Simulation summary

amorphous In-Zn oxide (In:Zn = 1:3), O atom (neighbours Zn at 1.99 Å (which has 3 O), Zn at 2.06 Å (4 O), In at 2.12 Å (5 O), In at 2.19 Å (6 O); 2.0 Å from the defect) at an O vacancy (charge 0; the missing O was bonded to 3 In and 1 Zn; nearest metals In at 1.8 Å, In at 2.0 Å, Zn at 2.5 Å, In at 2.7 Å and In at 3.5 Å) by r2SCAN with a full core hole (remark: such values missed their lab check; a learned potential made the glass; it may ionize in a larger cell) → O K-edge absorption onset shift relative to the same atom without the defect -0.31 eV, centre-of-gravity shift of the O K-edge absorption spectrum with respect to the same atom in the defect-free cell -0.55 eV
Ge4SeS3 (P-1, triclinic), carbon incorporated on the sulfur sublattice, ordered alloy, Wyckoff position 2i, coordinated by 3 Ge at an average distance of 2.43 Å by HSE06 (remark: a further charge may be stable) → lowest stable charge state -2 e
amorphous In2O3, O atom (bonded to 3 In; 3.35 Å from the defect) at interstitial H (charge -1; as H on metal; nearest metals In at 1.8 Å, In at 2.0 Å, In at 3.1 Å, In at 3.2 Å and In at 3.2 Å) by r2SCAN (remark: not checked against measurements; a learned potential made the glass; usually not the lowest form at this charge; without the cell's charged background, about 0.2 eV higher per unit of positive charge; with the core hole its sign may differ) → initial-state chemical shift of the O 1s binding energy from its mean in the defect-free film -0.47 eV, O 1s BE shift (initial state only, same atom, defective minus pristine) -0.07 eV
baddeleyite (ZrO2), technetium incorporated on the zirconium sublattice, charge +2, spin 1/2, about C1 symmetry, nucleus: O with 1 Tc at 1.98 Å and 2 Zr at 2.12 to 2.13 Å, 1.98 Å from the atom with the most spin by r2SCAN on HSE06 geometries (remark: in a test radical the isotropic part was over 25% off the all-electron value) → ¹⁷O isotropic hyperfine coupling constant -1.91 MHz, ¹⁷O dipolar hyperfine coupling T (A∥ = a_iso + 2T) -4.22 MHz
reaction of ReF6 with SiHCl3 to form Re(SiCl3)F5 and HF in the gas phase by PBE0-D3(BJ)//ωB97X-D3(BJ) (remark: not checked against measurements; strong spin-orbit coupling is left out) → H(products) − H(reactants) at 298 K 61.3 kJ/mol
MgZnSe2 (P-4m2), Li on Mg's site, an ordered alloy by HSE06 (remark: the host's gap may be too narrow; not checked against measurements) → (+1/−1) thermodynamic transition level above the valence band edge 0.45 eV, (+1/−1) thermodynamic transition level below the conduction band edge 2.49 eV
elementary step Si3H8* → SiH3SiH2SiH2* + H* on the Si termination of tetragonal WSi2(112) at 12.9 nm⁻² O precoverage, simulation cell of 1.24 nm² in the surface plane by rev-vdW-DF2 (remark: this method missed its lab check on clean surfaces' barriers; the surface itself rearranges; it may split as it lands; may include a further rebuilding of the surface) → energy barrier for the surface reaction from the adsorbed initial state 1.22 eV
Ge(110) with H termination away from the reaction site, reaction CH3* + H* → CH4(g) (recombinative desorption) at two top atoms that face each other across a trough (Ge-CH3 and Sn-H), 1.36 nm² slab cell by HSE06-D3(BJ)//r2SCAN+rVV10 (remark: r2SCAN+rVV10 missed its lab check on barriers) → activation barrier relative to the start of the reaction pathway 2.24 eV, reverse activation barrier measured from the adsorbed final state 1.36 eV
single Ge adatom on diamond(111):H with every top C atom bearing one H by PBEsol (remark: the same calculation in r2SCAN+rVV10 missed its lab check on barriers) → hopping barrier along the easiest diffusion direction 0.045 eV
alpha-Al2O3, oxygen monovacancy neighboring fluorine incorporated on the oxygen sublattice, total spin moment of 0 μB in the +3 charge state and 1 μB in the +2 charge state, with a metastable structure in the +3 charge state by DD-r2SCAN (remark: the pair isn't bound at some charges) → (+3/+2) thermodynamic transition level above the valence band edge 4.11 eV, (+3/+2) thermodynamic transition level below the conduction band edge 6.04 eV
amorphous 2:1:3 indium-gallium-zinc oxide, O atom (bonded to 2 In and 1 Ga; 3.12 Å from the defect) at an O vacancy with one H 2.6 Å away (charge -1; as H on metal; the missing O was bonded to 3 In and 1 Zn; the metals nearest to the vacant site are In at 1.8 Å, Zn at 2.3 Å, In at 2.3 Å, In at 2.6 Å and Zn at 2.8 Å) by HSE06 on r2SCAN geometries (remark: such values missed their lab check; a learned potential made the glass; it may ionize in a larger cell; metals trap two of the electrons, and in HSE06 such forms are almost never as stable as charge +1) → C_Q (e²qQ/h) of ¹⁷O 5.10 MHz
a-GeO2, one triplet O2 molecule, at one cell's bottleneck, in a ring of 11 Ge and 11 O atoms, centred 1.84 Å from the nearest atom of the undisturbed glass, closest contact O to O 2.43 Å by r2SCAN+rVV10 (remark: not checked against measurements; a learned potential made the glass; the search can miss sites where the gas takes an electron or reacts; the barrier is only a lower bound for its path) → energy barrier for permeation from the gas phase to the highest saddle point on the most favourable path through the glass 0.98 eV, diffusion energy barrier ΔE_diff (top of the easiest pathway through the glass, with the lowest-energy site as zero) 1.28 eV, permeation-barrier zero-point correction ΔE_ZPE 0.04 eV